Simulation summary

* TaNbCr3Co (P2/m), 1 + 1 superlattice: AM05 net magnetic moment 0.06 μB per atom
* TiPtCuAu (I-4m2): DFT (LDA) net magnetic moment 0.00 μB per atom
* tetragonal Co2PtPdCuSi (P-4m2, No. 115), 4 + 4 superlattice: DFT-PBEsol net magnetic moment 0.41 μB per atom
* tetragonal ordered MnAl0.5In0.5 (P4/mmm, No. 123): DFT-PBEsol net magnetic moment 1.28 μB per atom
* trigonal Ni2Au (P-3m1, No. 164): DFT (LDA) net magnetic moment 0.35 μB per atom
* orthorhombic FeRuAlP (Pmm2, No. 25), 1 + 1 superlattice: DFT-PBEsol net magnetic moment 0.18 μB per atom
* orthorhombic Co2Cu3Pd3 (Pmmm, No. 47), 1 + 1 superlattice: DFT (LDA) net magnetic moment 0.56 μB per atom
* Pt2Co3Cu3 (R-3m), 1 + 1 superlattice: DFT-PBEsol net magnetic moment 0.73 μB per atom